| formula | case | method | remark | harmonic frequency ω [1/cm] |
|---|---|---|---|---|
| hydroxylated (101) face of α-cristobalite SiO2 with 4.9 OH nm⁻² present as single silanols | loss peak (mostly the O-H stretch of OH bonded to Si) in the infrared difference spectrum (after less before, reacting groups only, field normal to the surface, 20 cm-1 line width) of the step Mg-O-H* + HfCl4 → Mg-O-HfCl3* + HCl (earlier: MgCp2 binds at O-H and loses Cp as CpH, then H2O replaces the grafted group's Cp with OH, releasing CpH), slab model with a cell area of 1.6 nm² | r²SCAN+rVV10 | such values missed their lab check in r2SCAN+rVV10; other bonds also changed, which the equation doesn't show; the product may have lower forms | 3772 |